DFT results

Q: What does r2SCAN+D3(BJ) give for As substituting for S (site 1 of 2) in Ir1 K1 S2 (space group No. 160) (1 in 14)?
A: The substitutional energy is 1.72 eV.

Q: What does r2SCAN+SOC give for La2Ir3AgSb4 (space group C222)?
A: The D(E) averaged from about 0.4 eV below to about 0.4 eV above EF is 0.455 states/eV per atom.

Q: What does DFT (r2SCAN) give for the (101) surface of Hf2IrCo2 (space group P4/mbm) (9.1 Å film) (remark: doubtful)?
A: The D(E) averaged from about 0.2 eV below to about 0.2 eV above EF is 0.800 states/eV per atom.

Task: estimate the r2SCAN+SOC result for Sn substituting for In (site 1 of 3) in Au1 Bi1 In1 (space group No. 156) (1 in 12) (remark: doubtful: this method may have relaxed the cell to another structure than the given one).
Answer: substitutional energy 0.39 eV